Ir(111) with adsorbed HCl and no other surface species or termination layer (molecular adsorbate, areal density 0.98 nm⁻²) was studied in rev-vdW-DF2 (remark: at best metastable, as a reacted form is lower in r2SCAN+rVV10), where its length of the shortest adsorbate-to-surface Cl-Ir bond equals 2.70 angstrom.

RuH(PF2)2(PF3)2(ads) → Ru(PF2)2(PF3)2(ads) + H(ads) on the Ru(0001) surface was studied in optB88-vdW//rev-vdW-DF2 (remark: this method puts whole depositions too far uphill; a bond is so stretched that an adsorbate may be little more than its pieces), where its Δ_rE for separately adsorbed species equals -0.19 eV.

Within ωB97M-V/SMD//B3LYP-D4, the aqueous cleavage of the B-O bond of B(OH)2-OPO(OH)2 (a cluster model of borophosphosilicate glass) by HF (plus 3 explicit H2O, etchant conc. 1 M, proceeding associatively) (remark: this method missed its lab check; the change with temperature is unreliable) is found to have a Gibbs free energy barrier at 80 °C (largest rise from the reactants or any preceding minimum) of 39.2 kJ/mol and a common logarithm of the transition-state theory (TST) rate per bond per second in 1 molar etchant at 80 °C of 7.1.

Within PBEsol, the band of the rock of CH3 bonded to Si (mixed with the bend of OH bonded to two Al; the 2nd highest in wavenumber of 3 such; 2 modes per cell) at the reacting site after the step O-H* + SiMe3Cl → O-SiMe3* + HCl on hydroxylated α-Al2O3(0001) surface with 15.3 bridging OH groups per nm² (simulation cell of 1.4 nm²) (remark: not checked against measurements; the product may have lower forms) is found to have an IR intensity per cell from the dynamic dipole normal to the surface of 3.0 km/mol.